compound; theory; remark; Zr-Cl separation at the saddle point for the dissociating bond [angstrom]; aluminum-chlorine distance in the activated complex (bond being formed) [angstrom]; magnitude of the TS imaginary frequency with the slab atoms held fixed [cm-1]; total net Bader charge of the adsorbed species in the TS geometry [e]
Cl abstraction from ZrCl4* by adsorbed Al(CH3CH(CH2)CH3)3, giving Al(CH3CH(CH2)CH3)3Cl* and ZrCl3*, on D023-structured ZrAl3(110) with Al termination; rev-vdW-DF2; a reactant or product has no intact minimum; 3.48; 3.27; 15; -1.58